First-principles data

Rh(CH2CHCH2)(CO)2 adsorbed on Si-terminated MnP-type RhSi(011) (axes b < a < c) precovered with 7.6 Cl per nm² (1.58 nm² cell) was studied in RPBE//rev-vdW-DF2 (remark: a rough estimate, and no saddle), where its energy to press the molecule through the layer, relative to the gas equals 2.24 eV.

Ir(Me-amd)(CO)2 adsorbed on Ir(111) precovered with 6.2 CH3 per nm² (1.61 nm² cell, Me-amd: N,N'-dimethylacetamidinate) was studied in optB88-vdW//rev-vdW-DF2 (remark: a rough estimate, and no saddle), where its energy to press the molecule through the layer, relative to the gas equals 0.42 eV.

MoBr4 adsorbed on the Br-precovered (6.5 nm⁻²), Si-terminated (112) surface of tetragonal MoSi2 (slab cell with a surface area of 1.24 nm²) was studied in RPBE//rev-vdW-DF2 (remark: the layer has a lower arrangement that the search missed; a rough estimate, and no saddle; the path's top lies elsewhere), where its energy to press the molecule through the layer, relative to the gas equals 4.33 eV.